CsHgBi [P21/m, monoclinic] was studied in HSE06 hybrid DFT, where its computed direct band gap equals 1.08 eV and its computed band gap including spin-orbit coupling equals 1.00 eV.